Calculated properties

AM05 run on Hf3NbC3N (#38) finished: D(E) averaged from about 0.2 eV below to about 0.2 eV above EF = 0.272 states/eV per atom
GGA-PBEsol run on Ni2AgCuIn2 (P-6m2) finished: D(E) averaged from about 0.2 eV below to about 0.2 eV above EF = 0.486 states/eV per atom